compound; space group; theory; shear elastic modulus [GPa]; Young's modulus [GPa]
MoNi2O15V4; C2/m; r²SCAN+U+rVV10; 50; 125
Cs2BeAlTiO4(AsO4); P21; r²SCAN; 24; 60